Simulation summary

PbCd$_{2}$Se$_{2}$Te (P3m1) | DFT-LDA | E$_{f}$: -0.4 eV atom⁻¹
Sc2Mn2Ga2C (C2/m) | SOGGA (remark: doubtful: it includes the strain energy of another functional's geometry) | E$_{f}$: -0.5 eV atom⁻¹
Sc$_{3}$BiSe$_{2}$ (Immm) | r2SCAN meta-GGA | E$_{f}$: -1.4 eV atom⁻¹
Zn$_{3}$Pb$_{5}$S$_{8}$ (Pm) | HSE06 hybrid DFT | E$_{f}$: -0.6 eV atom⁻¹
L21 NbCo$_{2}$Sn | DFT (PBEsol) | E$_{f}$: -0.2 eV atom⁻¹
W2SnS5Te (Cm) | rev-vdW-DF2 | E$_{f}$: -0.5 eV atom⁻¹
ScZrBi (I4/mmm) | optPBE-vdW | E$_{f}$: -0.5 eV atom⁻¹
AuAg (P2$_{1}$/m) | SCAN+rVV10 | E$_{f}$: -0.1 eV atom⁻¹; vs expt.: Ag0.5Au0.5 (alloy, Fm-3m): formation enthalpy -0.95 kcal/mol (solid solution)
CaAu4P2 (R-3m) | PBEsol+D3(BJ) (remark: doubtful: it includes the strain energy of another functional's geometry) | E$_{f}$: -0.2 eV atom⁻¹
Fe$_{4}$CoAl$_{2}$ (R$\bar{3}$m) | DFT (PBEsol) | E$_{f}$: -0.3 eV atom⁻¹
Zn$_{4}$GeTeSe$_{4}$ (I4/m) | r2SCAN meta-GGA | E$_{f}$: -0.4 eV atom⁻¹
Os$_{2}$Rh$_{5}$Cu (I4/mmm) | mBEEF (remark: doubtful: it includes the strain energy of another functional's geometry) | E$_{f}$: 0.2 eV atom⁻¹
K$_{2}$TaNbO$_{6}$ (Fm$\bar{3}$m) | RPA@r2SCAN | E$_{f}$: -2.8 eV atom⁻¹
Cu$_{5}$Hg (Cmmm) | DFT (PBEsol) | E$_{f}$: 0.1 eV atom⁻¹
W$_{8}$Al (Immm) | SevenNet-0 (machine-learned potential) | E$_{f}$: 0.0 eV atom⁻¹
Cd$_{3}$N$_{2}$ (P$\bar{3}$m1) | r2SCAN meta-GGA | E$_{f}$: 0.5 eV atom⁻¹; vs expt.: Cd3N2 (Sc2O3 type, Ia-3): formation enthalpy 38.6 kcal/mol (298 K)
SrAg$_{4}$Sb$_{4}$ (I4/m) | PET-OMAD-S (machine-learned potential) | E$_{f}$: -0.1 eV atom⁻¹
MgCdCu$_{3}$Ga (P6$_{3}$mc) | PBEsol+D3 (remark: doubtful: it includes the strain energy of another functional's geometry) | E$_{f}$: -0.2 eV atom⁻¹
InAl3N2Sb2 (Cmm2) | BLYP (remark: doubtful: it includes the strain energy of another functional's geometry) | E$_{f}$: -0.4 eV atom⁻¹
TiWCo$_{6}$ (Fm$\bar{3}$m) | r2SCAN meta-GGA | E$_{f}$: 0.0 eV atom⁻¹
Ca4Ga3Ge (Pmm2) | vdW-DF2 (remark: doubtful: it includes the strain energy of another functional's geometry) | E$_{f}$: -0.6 eV atom⁻¹
Ta$_{2}$Ni$_{2}$AlIn (P$\bar{4}$m2) | r2SCAN+rVV10 | E$_{f}$: -0.2 eV atom⁻¹
Pb$_{3}$Sn$_{2}$SSe$_{4}$ (R3m) | r2SCAN meta-GGA | E$_{f}$: -0.6 eV atom⁻¹
Au$_{4}$Cu$_{4}$Ge (I4/mmm) | MACE-MPA-0 (machine-learned potential) | E$_{f}$: 0.0 eV atom⁻¹